When the cristobalite-like germanium diselenide(110) surface [I4̄2d, No. 122] (slab thickness = 6.1 Å) is calculated with DFT (PBE), the calculated band gap is 1.5 eV. In experiments on bulk GeSe2 (amorphous), the optical gap is 2.25 eV.
We ran DFT (PBEsol) on InAl₇P₄As₂Sb₂ [Cm, No. 8] and found that its calculated band gap is 0.6 eV.